intermetallic Co2AuCu3Sn6 in P312, +3.6% uniaxial strain along [11-20], other dimensions held | PBEsol (remark: doubtful) | E(ε) − E(0): 10.31 meV per atom
MgO4S in Cmcm, +3.6% shear strain between [010] and [100] | CHGNet 0.3.0 (machine-learned potential) | E(ε) − E(0): 1.675 meV per atom | stress in shear: 1.102 GPa
Na2CoSnO4 (sodium cobalt tin oxide) in C2/m, +1% biaxial strain in the (001) plane | PET-OMat-S (machine-learned potential) | E(ε) − E(0): 1.416 meV per atom | average in-plane normal stress (+ tensile, − compressive): 1.862 GPa
intermetallic Co2NiCu in R3m, +2.4% biaxial strain in the (10-10) plane, other dimensions held | EAM (force field) | E(ε) − E(0): 13.25 meV per atom | average in-plane normal stress (+ tensile, − compressive): 7.328 GPa
NaVS2 in C2/m, +4.5% biaxial strain in the (001) plane, other dimensions held | MACE-MPA-0 (machine-learned potential) | E(ε) − E(0): 20.07 meV per atom | average in-plane normal stress (+ tensile, − compressive): 3.767 GPa
AgBiCl4 (silver bismuth chloride), nanosheet, +1% uniaxial strain along a shortest lattice vector | PBEsol | E(ε) − E(0): 0.291 meV per atom | uniaxial stress (tension positive): 0.241 N/m
quartz-type GeO2, -0.75% uniaxial strain along [11-20] | rigid-ion Morse (force field) | E(ε) − E(0): 0.117 meV per atom | applied uniaxial stress (σ > 0 for tension): -0.305 GPa
MgZn2O3 (magnesium zinc oxide) in P3m1, -0.75% biaxial strain in the (10-10) plane | PET-OMat-S (machine-learned potential) | E(ε) − E(0): 0.782 meV per atom | average in-plane normal stress (+ tensile, − compressive): -1.344 GPa